Simulation summary

the reaction Rh(EtCp)(chd)* → Rh(cyclo[CH2CHCHCHCHCH])(EtCp)* + H* on Rh(211) precovered with 7.9 NH per nm² (1.78 nm² cell, chd: 1,3-cyclohexadiene) was studied in harmonic transition-state theory on r²SCAN+rVV10//rev-vdW-DF2 (remark: the same calculation in rev-vdW-DF2 missed its lab check on clean surfaces' barriers; the slab's lower magnetic state isn't used; may be too fast, as any rise to the separated fragments isn't counted), where its lg(k_fwd/s⁻¹) at 200 °C equals -5.1, its lg(k_fwd/s⁻¹) at 300 °C equals -2.0, its lg(k_fwd/s⁻¹) at 400 °C equals 0.2 and its log10(reaction probability per collision from the gas) at 300 °C, site blocking by the layer ignored equals -8.0.